DFT results

When a Cr atom occupying a Ti lattice site in TiO2-II is calculated with r2SCAN with HSE06 band edges, the FWHM at 300 K of the luminescence from electron capture by a centre of charge 0 is 0.62 eV. When a Fe atom occupying an Al lattice site in corundum (Al2O3) is calculated with HSE, the 300 K emission peak width (FWHM) for capture of a VBM hole by the -1 charge state is 0.77 eV. When a Ni atom occupying a Zn lattice site in Zn4SeS3 (space group R3m) (3a (0, 0, 0)) is calculated with r2SCAN with HSE06 band edges, the 300 K emission peak width (FWHM) for capture of a VBM hole by the -1 charge state is 0.26 eV. We ran r2SCAN with HSE06 band edges on a Cl atom occupying an O lattice site in Mg3V2O8 (space group R-3m) (Wyckoff site 18h, x = 0.15, y = 0.85, z = 0.58) and found that its 300 K emission peak width (FWHM) for capture of a VBM hole by the 0 charge state is 0.68 eV. We ran r2SCAN+rVV10 with HSE06 band edges on N on the Se site in La4N2Se3 (space group C2/c) (Wyckoff position 4e at (0, 0.4, 0.25)) and found that its FWHM at 300 K of the luminescence from electron capture by a centre of charge 0 is 0.46 eV. We ran HSE on a vacancy on the O sublattice in La3YO6 (space group Ia-3) (remark: further charges may be stable) and found that its 300 K emission peak width (FWHM) for capture of a VBM hole by the +1 charge state is 0.53 eV. When a Sb atom occupying a Sn lattice site in Cd2SnSiP4 (space group I-4) is calculated with r2SCAN with HSE06 band edges, the 300 K emission peak width (FWHM) for capture of a VBM hole by the 0 charge state is 0.28 eV. We ran HSE on N vacancy in α-Si3N4 (space group P31c) (site 2a at 0 0 0.29) and found that its 300 K emission peak width (FWHM) for capture of a VBM hole by the -1 charge state is 0.69 eV. We ran r2SCAN with HSE06 band edges on a native Zn interstitial in Ca5ZnO6 (space group C2/m) (remark: further charges may be stable) and found that its 300 K emission peak width (FWHM) for capture of a VBM hole by the +1 charge state is 0.71 eV. When Si on Mg's site in MgCdSi2As4 (space group I-4) is calculated with r2SCAN with HSE06 band edges, the FWHM at 300 K of the luminescence from electron capture by a centre of charge +2 is 0.29 eV. We ran r2SCAN with HSE06 band edges on a vacancy on the B sublattice in CaSi(BO3)2 (space group R-3) and found that its FWHM at 300 K of the luminescence from electron capture by a centre of charge -1 is 0.70 eV. We ran r2SCAN with HSE06 band edges on a N atom occupying a S lattice site in MgZn2S3 (space group Imm2) (at (0, 0.5, 0.23) on the 2b Wyckoff position) and found that its FWHM at 300 K of the luminescence from electron capture by a centre of charge 0 is 0.43 eV.